Computed values

| Crystal | Space group | System | Functional | Remark | Result |
|---|---|---|---|---|---|
| zinc-blende GaAs | F-43m | As on Ga's site next to a vacancy of Ga, charge -1, atom: As with 3 Ga at 2.40 to 2.42 Å, 2.2 Å from the defect | HSE06 ΔSCF on r2SCAN geometries | such values missed their lab check; one k-point can split like atoms by about 0.3 eV | core-level As 3d binding-energy shift (relative to the perfect crystal) -0.94 eV |
| CuAu-I ordered In<sub>0.5</sub>Ga<sub>0.5</sub>As | - | substitutional silicon on the indium site, In and Ga in alternate (001) planes (the real alloy is mostly random), charge +1, atom: As with 1 Si at 2.41 Å, 2 Ga at 2.55 Å and 1 In at 2.67 Å, 2.4 Å from the defect | PBEsol ΔSCF on r2SCAN geometries | such values missed their lab check; one k-point can split like atoms by about 0.3 eV | core-level As 3d binding-energy shift (relative to the perfect crystal) 0.55 eV |
| wurtzite GaN | P63mc | As on N's site next to As on N's site, charge +2, atom: As with 4 Ga at 2.31 to 2.49 Å and 1 As at 2.55 Å, part of the defect | HSE06 ΔSCF on r2SCAN geometries | such values missed their lab check | core-level As 3d binding-energy shift (relative to As on Ga's site at charge +2) -3.11 eV |
| Al2O3 on cation-terminated In0.5Ga0.5As(001) | - | As atom (bonded to 2 Ga at 2.52 to 2.58 Å and 2 In at 2.59 to 2.63 Å; 2.0 Å into the In0.5Ga0.5As from the interface) in a stack | HSE06 ΔSCF | atoms' shifts narrowly missed their lab check; one small model of the interface; the alloy is an ordered stand-in | core-level As 3d binding-energy shift (relative to the mean line inside the In0.5Ga0.5As) 0.17 eV |
| cubic AsB | - | substitutional titanium on the boron site, charge +1, atom: As with 4 B at 2.07 to 2.10 Å and 1 Ti at 3.19 Å, 3.2 Å from the defect | HSE06 ΔSCF on r2SCAN geometries | such values missed their lab check | core-level As 3d binding-energy shift (relative to the perfect crystal) 0.58 eV |